MgZn4O5 [P3m1] / AMSET without the carriers' screening of phonons (r2SCAN's bands fitted to HSE06's, with spin-orbit coupling) / mobility of holes at 900 K by AMSET: 1 cm²/(V s) / peak power factor with holes at 900 K by AMSET: 4.3 μW/(cm K²) / Seebeck coefficient with 10¹⁹ holes per cm³ at 900 K by AMSET: 535 μV/K / peak figure of merit with holes at 900 K for an assumed lattice: 0.31 / mobility of holes at 900 K by AMSET along the second-best axis: 2 cm²/(V s) / rate at which polar phonons scatter holes in the pure crystal at 900 K: 542.6 per ps
ilmenite-type MnGeO₃ [R3̄] / r2SCAN+U / net moment: 0.00 μB per atom
tetragonal BiIn₂K₂As [P4mm] / r2SCAN+rVV10 / energy of formation: -0.37 eV per atom
orthorhombic SnGe₄Se₅ [Pnma] / r2SCAN+rVV10 with the gap of HSE06, with independent particles / film's extinction coefficient k at 365 nm: 1.99 / film's refractive index n at 365 nm: 3.97
RuSi [P-6m2], no spin / r²SCAN / density: 7.61 g/cm³ / cohesive energy: 5.99 eV/atom / states at Fermi level: 0.464 per eV per atom [lab value: RuSi (cubic): density = 8.246 g/cm³]
tetragonal CSe₂ [I4̄2d] / r2SCAN+rVV10 / calculated band gap: 0.74 eV
rhombohedral NiLaO₃, wavelength: 555, thickness: 200 / PBEsol, for the best-conducting or the mean polarisation (remark: above a zero of ε1 at 2.38 eV that is too damped to count) / energy of the lowest plasmon for the best-conducting or the mean polarisation: 12.64 eV
ZnGaSnAs3 [Cm] / HSE06 / calculated band gap: 0.81 eV
orthorhombic BaSbF₅ [Pbcm] / r2SCAN+rVV10 / bulk modulus: 32 GPa
trigonal InHgSbTe [P3m1] / r²SCAN / net moment: 0.00 μB per atom
orthorhombic Cd₂MgS₃ [Cmc2₁] / r²SCAN / density: 3.91 g/cm³ / energy above competing phases: 8 meV/atom / cohesive energy: 3.21 eV/atom
monoclinic Cd₂YCsTe₄ [C2/m] / G0W0 with spin-orbit coupling / calculated band gap: 2.73 eV
rhombohedral SiO₂S [R3̄m] / r²SCAN / density: 2.52 g/cm³ / energy above competing phases: 48 meV/atom / cohesive energy: 5.54 eV/atom
rock salt CaTe [Fm3̄m], (100) facet / r²SCAN / ionization potential: 4.85 eV
wurtzite BeSe / HSE06 / calculated band gap: 4.14 eV [lab value: BeSe (adamantine, F-43m): band gap = 4.3 eV (300 K)]
monoclinic InBi₂K₃S₆ [C2/m] / r2SCAN+rVV10 / bulk modulus: 47 GPa